With r²SCAN, we obtain for SrLaIn (P3m1) a LSPR quality factor −ε′/ε″ (λ = 633 nm) of 0.19, a total solar absorptance of an opaque surface of 45 %, a T_vis of a 10 nm film of 32 %, a hyperbolic bandwidth of 0.00 eV and an average interband ε₂ between 800 and 2500 nm of 37.
With r2SCAN+rVV10, we obtain for Ca2Bi (I4/mmm) a number of interstitial electrons per formula unit of 0.43.